## product complex of the gas-phase protolysis YCp3 + HCOOH → Y(HCOO)Cp2 + CpH, spin-zero state
r²SCAN-D4//ωB97X-D3(BJ) results
remark: not checked against measurements
enthalpy at 298 K relative to the separated reactants: -117.4 kJ/mol

## ZrHfO$_{4}$ in No. 7, Ta dopant on a Hf site (Ta$_{\mathrm{Hf}}$), total spin moment of 0 μB in the -3 charge state and 1 μB in the -4 charge state
DD-r²SCAN results
remark: from an extrapolated curve; such barriers missed their lab check, and real ones can be far lower
classical capture barrier from the configuration-coordinate curves (electron capture at charge -3): 0.06 eV
Marcus capture barrier (electron capture at charge -3): 0.07 eV

## C on Ga's site with added H near the interface of Si3N4 on the polar faces of GaN, 3.7 Å into the GaN from interface 1, the Ga face, (0001), of GaN against Si3N4
HSE06 hybrid DFT results
remark: one site in one model
net spin moment (charge state 0): 0.00 μB

## MoP in No. 187, Fe dopant on a Mo site (Fe$_{\mathrm{Mo}}$)
optB86b-vdW on r²SCAN geometries results
remark: not checked against measurements
solution energy (against bulk Fe and bulk Mo): 1.15 eV

## amorphous In-Ga-Zn-O (In:Ga:Zn = 1:1:4), In atom (bonded to 5 O at 2.06 to 2.27 Å), defect-free, melt-quenched sample 6
HSE06 on r²SCAN geometries results
remark: such values missed their lab check, which had only other elements; a learned potential made the glass
quadrupole coupling C_Q of ¹¹⁵In: -323 MHz

## oxygen interstitial close to the amorphous HfO$_{2}$/amorphous InGaZn$_{4}$O$_{7}$ interface, d = 2.4 Å from interface 1 into a-HfO$_{2}$, first shell: 3 Hf / 1 O (charge +2), 4 Hf (charge -2)
HSE06 hybrid DFT results
remark: one site in one model; the defect moves or rebonds away from this site; its depth differs with its charge; this method missed its lab check
effective correlation energy U (charge +1): -1.39 eV

## the product complex of the gas-phase ligand exchange ReCl5 + AlI3 → ReCl4I + AlClI2, triplet
ωB97X-D3(BJ) results
Re-Cl distance (bond that the reaction breaks): 2.51 Å
Re-Cl Mayer bond order (bond that the reaction breaks): 0.50
Al-I distance (bond that the reaction breaks): 5.46 Å
Al-I Mayer bond order (bond that the reaction breaks): 0.00
Re-I distance (bond that the reaction forms): 2.55 Å
Re-I Mayer bond order (bond that the reaction forms): 1.30

## W substitution for Co at the Σ11 (113)[1-10] symmetric tilt GB in fluorite CoSi$_{2}$, solute concentration at the boundary of 1 atom/0.94 nm²
r2SCAN meta-GGA results
remark: not checked against measurements
segregation energy from its most stable form, off the lattice sites beside an empty Co site, in bulk CoSi2 (negative if bound) (most stable site): -1.88 eV

## Y–O bond cleavage in Y(OH)F(H$_{2}$O)-OY(OH)$_{2}$(H$_{2}$O) (a cluster model of Y$_{2}$O$_{3}$) by HF$_{2}$⁻ in aqueous solution, with 3 extra explicit water molecules and 1 M etchant, route where the new group first attaches to the metal
ωB97M-V/C-PCM//B3LYP-D4 results
remark: this method missed its lab check; includes the metal's uptake of water; the metal may hold too few waters; forms with a further bridge, which can be much lower, were left out
Gibbs energy of the first intermediate relative to the separated reactants (with the bond whole and a new group other than water on the metal, 25 °C): -194.7 kJ/mol
Gibbs energy of the second transition state relative to the separated reactants (Y-F forms, 25 °C): -175.4 kJ/mol
Gibbs energy of the second intermediate relative to the separated reactants (with the bond whole and a new group other than water on the metal, 25 °C): -228.9 kJ/mol
Gibbs energy of the third transition state relative to the separated reactants (Y-O forms and Y-O breaks, 25 °C): -182.4 kJ/mol

## Ta at the Σ13 (431)[-111] symmetric tilt grain boundary in fcc Cu, substituting for Cu, 1.02 solute atoms per nm²
PBEsol + Landauer transport results
remark: the same calculation in r2SCAN missed its lab check on pure metals' clean boundaries; may not be converged
specific resistance added to the clean boundary's: 0.189 fΩ m²
specific resistance: 0.330 fΩ m²
mean electron reflection probability: 27.7 %
Landauer conductance per area: 0.8377 ×10¹⁵ S/m²

## the reaction AlH(CH3)2* → Al(CH3)2* + H* on Al/Sc-terminated Al3Sc(111) precovered with 8.6 Br per nm², 1.16 nm² cell
r²SCAN+rVV10//rev-vdW-DF2 results
remark: this method puts whole depositions too far uphill; the layer rearranges into a higher form than its reference, and a lower one may exist; an adsorbed state may be short-lived
reaction energy (each species adsorbed separately): -0.63 eV

## gaseous Pd(allyl), name: (allyl)palladium
G0W0@ωB97X-D3(BJ)//ωB97X-D3(BJ) results
remark: not checked against measurements
binding energy of occupied level 13 (counted from the highest, with levels of like energy grouped): 18.5 eV
binding energy of occupied level 14 (counted from the highest, with levels of like energy grouped): 21.5 eV
binding energy of occupied level 15 (counted from the highest, with levels of like energy grouped): 25.0 eV

## a shorted capacitor of polar (Pca21) HfO2 (001) between Ti-ended TiN(111) electrodes, 8 cation planes thick, rock-salt TiN strained to fit the film, abrupt single-domain model, polarization counted from cubic fluorite, with 1/2 O added for each outermost cation at its top interface, polarized toward the top interface
PBEsol on r²SCAN+rVV10 geometries results
remark: not checked against measurements
shift of the top interface's electron barrier from the stoichiometric interface's: -0.32 eV

## reaction C5H6* → C5H5* + H* on the Al-terminated NiAl(100) surface
harmonic transition-state theory on optB88-vdW//rev-vdW-DF2 results
remark: the same calculation in rev-vdW-DF2 missed its lab check on barriers
log10 of the forward rate constant in s⁻¹ (200 °C): 2.6
log10 of the forward rate constant in s⁻¹ (300 °C): 4.6
log10 of the forward rate constant in s⁻¹ (400 °C): 6.1
log10 of the backward rate constant in s⁻¹ (300 °C, per site at unit coverages): 1.8
log10 of the reaction probability per collision from the gas (300 °C): 0.0

## amorphous InGaO_x (In/Ga = 2/1), O atom (bonded to 2 In and 2 Ga; 2.60 Å from the defect) at an O vacancy holding one H (charge -1; as H on metal; the missing O was bonded to 3 In and 1 Ga; nearest metals In at 1.9 Å, Ga at 2.1 Å, In at 2.1 Å, In at 2.6 Å and In at 3.3 Å)
r2SCAN meta-GGA results
remark: such values missed their lab check; a learned potential made the glass; the structure isn't a minimum in HSE06; it may ionize in a larger cell; metals trap two of the electrons, and in HSE06 such forms are almost never as stable as charge +1
quadrupole coupling C_Q of ¹⁷O: -3.49 MHz
field-gradient asymmetry η: 0.25

## Ge(100)-(2×1), with one H on each dimer atom, etch step (*Ge)2(*GeH)GeH + F2(g) → (*Ge)2(*GeH)GeF + HF(g) (F2 replacing H), 1.28 nm² cell
r²SCAN+rVV10 results
remark: not checked against measurements; the molecule's second half may instead land elsewhere or escape
reaction energy (from the separated reactants to the adsorbed products, before desorption): -6.23 eV
desorption energy of the gaseous product: 0.21 eV

## O vacancy near the interface of monoclinic HfO$_{2}$ with its (001) face on amorphous SiO$_{2}$, 2.6 Å into the monoclinic HfO2 from interface 2, total charge +1, reaction: H in the O vacancy → the vacancy + H on a nearby anion
HISS results
remark: one path at one site in one model; not checked against measurements
forward barrier: 3.66 eV
reverse barrier: 0.51 eV
reaction energy (final less initial state): 3.15 eV

## am-In$_{2}$O$_{3}$, In atom (with a share of the trapped electrons; neighbours O at 2.06, 2.15, 2.28 and 2.52 Å; nearest metal In at 2.83 Å; 3.98 Å from the defect) at interstitial H (charge -1; as a hydroxyl; nearest metals In at 2.6 Å, In at 2.7 Å, In at 2.9 Å, In at 3.2 Å and In at 3.2 Å)
r2SCAN meta-GGA results
remark: such values missed their lab check, which had only other elements; a learned potential made the glass; metals trap two of the electrons, and in HSE06 such forms are almost never as stable as charge +1; includes a lasting rearrangement of the glass
quadrupole coupling C_Q of ¹¹⁵In: 306 MHz
field-gradient asymmetry η: 0.67

## one C atom on free-standing pristine monolayer 1H-WSe2
rev-vdW-DF2 on r²SCAN+rVV10 geometries results
remark: barely checked against measurements; a lower state that displaces an atom of the sheet isn't counted
binding energy (at its deepest site, against the free atom, positive if bound): 4.36 eV

## gaseous BMe2(OSiH3), name: dimethyl(siloxy)borane
binary-encounter-Bethe (BEB) theory on G0W0 levels//ωB97X-D3(BJ) results
remark: not checked against measurements
electron energy at the peak of the ionization cross section: 73 eV

## near-interface interstitial H atom in the Al$_{2}$O$_{3}$-on-Al$_{0.25}$Ga$_{0.75}$N(0001) stack, 5.0 Å into the Al0.25Ga0.75N from interface 2, the N face, (000-1), of Al0.25Ga0.75N against Al2O3, bonded to 1 N at charge +1, bonded to 2 Al + 1 Ga at charge -1
r2SCAN meta-GGA results
remark: one site in one model; the same calculation in HSE06 missed its lab check
effective correlation energy U (charge 0): -2.30 eV

## MgCp2 adsorbed on fluorinated bixbyite Y2O3(111), with 3.1 bridging F per nm², molecularly adsorbed at 0.52 per nm²
r²SCAN+rVV10 results
remark: partly dissociated, with a bond stretched by over 18%
net Bader charge on the adsorbate: 0.15 e
vacuum level shift on adsorption: 0.50 eV

## Ge$_{4}$SeS$_{3}$ in No. 2, interstitial Mo atom (Mo$_{\mathrm{i}}$), ordered alloy
G0W0 from r²SCAN + r²SCAN+rVV10 relaxation energies results
remark: a lower state may be missing; less sure for a partly filled d or f shell; not converged with the cell's size; not checked against measurements
transition level above valence band (+2/0): 0.90 eV
transition level above valence band (0/-2): 1.29 eV

## amorphous Ga2O3, O atom (bonded to 3 Ga; 3.09 Å from the defect) at an O vacancy (charge 0; the missing O was bonded to 3 Ga; nearest metals Ga at 1.4 Å, Ga at 1.5 Å, Ga at 2.8 Å, Ga at 3.2 Å and Ga at 3.3 Å)
r2SCAN meta-GGA results
remark: not checked against measurements; a learned potential made the glass; with the core hole its sign may differ
initial-state O 1s binding-energy shift (relative to its element's mean in the defect-free film): 0.26 eV
initial-state O 1s binding-energy shift (relative to the same atom without the defect): 0.18 eV